First-principles data

GGA-PBEsol predicts that IrTiSc [P-62m, No. 189] (remark: doubtful) has a room-temperature resistivity of 156.6 μΩ cm.
r2SCAN+rVV10 predicts that BiMgCs [P4/nmm, No. 129] has an atomic volume of 37.8 A^3/atom.
rev-vdW-DF2 gives ZrTiB2 [Amm2, No. 38] an atomic volume of 12.0 A^3/atom.
GGA-PBEsol gives Cu2MgSr [R-3m, No. 166] a bulk modulus B_0 of 43 GPa.